[r2SCAN meta-GGA] AsBe₂P₃Sn₂ in C2, no. 5: E_form = -0.3 eV per atom
[HSE06+D3] HfSe2S in P21/m (remark: relaxed again to a volume 9% smaller than its try's): bulk modulus K at the HSE06 level = 50 GPa, elastic shear modulus μ at the HSE06 level = 32 GPa, HSE06 Young's modulus = 79 GPa